| Crystal | Space group | Functional | Formation energy [eV atom⁻¹] | lab value |
|---|---|---|---|---|
| Rh14Cu6Sn9 | C2/m | r2SCAN | -0.36 | - |
| copper(II) sulfide | P-3m1 | r2SCAN | -0.18 | CuS (hexagonal, P63/mmc): formation enthalpy = -0.275 eV/atom |
| GaAlS3 | R-3m | HSE06+D3 | -1.01 | - |
| CdAl2Te4 | P3m1 | vdW-DF3-opt2 | -0.34 | - |